Simulation summary

According to RPBE ΔSCF on r2SCAN+rVV10 geometries, a surface Ir atom (bonded to 9 Ir, and to C of the adsorbate; level with the adsorbate-free surface's top heavy atom) beside intact adsorbed (1,3-cyclohexadiene)(methylcyclopentadienyl)iridium on pristine iridium (111) substrate (coverage 0.98 × 10¹⁴ cm⁻²) (remark: its lab check passed, but had no case like this; partly dissociated, with a bond stretched by over 18%) has a binding energy of the Ir 4f7/2 photoemission line (zero at the Fermi level, calibrated using one measured line) of 60.52 eV and an Ir 4f7/2 relative binding energy (substrate line set to zero) of -0.29 eV.